Compound  System  Method  H-O bond length of the newly formed bond in the product [Å]  O-Zn bond length of the newly formed bond in the product [Å]
bare wurtzite ZnO(10-10)  reaction MeOH → OMe* + H* (dissociative adsorption), 1.34 nm² cell  r2SCAN+rVV10  0.97  1.86